First-principles data

an O dangling bond (backed by two Hf) with added H near the interface of amorphous HfO2 on monolayer WSe2, 1.1 Å into the amorphous HfO2 from interface 1
functional: HSE06+D3(BJ)
remark: one site in one model; shallow levels aren't counted; a lower structure may be missing
stable charge state q for all Fermi levels in the gap of the WSe$_{2}$ monolayer: 0.00 e